According to WC, akimotoite (MgSiO3) (space group R-3) has a computed widest gap near the Fermi level of 6.112 eV and a computed gap between filled and empty levels of 6.112 eV. Experimentally, MgSiO3 (enstatite, Pbca) has a band gap of 8.8 eV (300 K, normal-incidence specular reflectance).

At the DFT-r2SCAN level, the (110) surface of HfTiMoCu (space group P4mm) (9.1 Å film) shows a density of states within about 0.2 eV of the Fermi level of 0.884 states/eV per atom.